1. molybdenum monoarsenide in I4_1md: r2SCAN DOS within ~0.2 eV of E_F 0.663 states/eV per atom, average v_F 3.558 10⁵ m/s
2. lead zirconium tin oxide (Pb2ZrSnO6) in I4mm: PBE (remark: doubtful) hole effective mass (harmonic mean over directions) 0.718 m₀
3. Mg4SnSiO8 in P2/m, at 6 GPa: SevenNet-0 (machine-learned potential) volume per atom 9.8 Å3/atom
4. Au2ClBr in I41md, -2.4% biaxial strain in the (001) plane: PBE0@PBE computed VBM–CBM gap 3.58 eV
5. MgAg2 in Fd-3m, on the lattice of MgCu2: PBEsol lowest zone-center optical phonon frequency (negative if imaginary) -98.42 1/cm
6. magnesium tin oxide (Mg2Sn3O5) in R3m: PBEsol volume per atom 15.2 Å3/atom
7. SnGeSi4N8 in Pm, +3% uniaxial strain along [001]: HSE06@PBE computed smallest valence-to-conduction band gap at the same k-point 4.071 eV
8. Sc3Zn2CdGa3O12 in Cm, -2% uniaxial strain along [010]: PBEsol computed smallest valence-to-conduction band gap at the same k-point 2.114 eV